Calculated properties

## NiPtLi12 (P2/m)
DFT-PBEsol results
average nearest-neighbor distance around Ni (CN = 8): 2.650 Å
average nearest-neighbor distance around Pt (CN = 8): 2.660 Å

## Pt2Co4NiAl7 (Pm, #6)
DFT-r2SCAN results
average nearest-neighbor distance around Ni (CN = 8): 2.522 Å
average nearest-neighbor distance around Co (CN = 8): 2.481 Å

## FeNi4Al3 (Cmmm, #65)
DFT-PBEsol results
remark: not the ground state
average nearest-neighbor distance around Ni (CN = 8): 2.465 Å

## Fe6CoNi5Pt2 (Amm2, #38)
DFT-PBEsol results
average nearest-neighbor distance around Ni (CN = 8): 2.453 Å

## NiPdSn8 (C222)
DFT-r2SCAN results
average nearest-neighbor distance around Ni (CN = 8): 2.712 Å